Ti19GeS36 [P-3m1] / DFT-r2SCAN / formation energy: -1.49 eV/atom
NaSrAg [Cmcm] / DFT-r2SCAN / formation energy: -0.17 eV/atom
Cu2Ga4O7 [C2/m] / r2SCAN+U+rVV10 / formation energy: -1.80 eV/atom
Mo3B [Cmcm] / DFT-r2SCAN / formation energy: -0.18 eV/atom
Lu3Bi2O5Cl5 [P2_1/m] / PBE0 / formation energy: -2.40 eV/atom
KLaTe2 [R-3m] / DFT-r2SCAN / formation energy: -1.77 eV/atom
Pt5Au3Al [C2/m] / DFT-r2SCAN / formation energy: -0.27 eV/atom
SrRuH8 [I4mm] / DFT-r2SCAN / formation energy: -0.29 eV/atom